When monoclinic zirconium titanate (ZrTiO<sub>4</sub>) (C2) (+1.5% biaxial strain in the (001) plane) is calculated with r2SCAN, the lattice strain perpendicular to the (001) planes is -1.685 %.
When monoclinic La<sub>3</sub>BiS<sub>3</sub> (C2/m) is calculated with r2SCAN, the wavenumber of the lowest-lying optical phonon at the Brillouin zone centre (negative if imaginary) is 29.58 cm⁻¹.
We ran HSE06 on AuAsTe4 (C2/m) (at 4.5 GPa) and found that its computed energy band gap is 0.00 eV.
When cubic MgLaYAl (F-43m) is calculated with N12-SX, the mean atomic volume is 27.4 Å³/atom.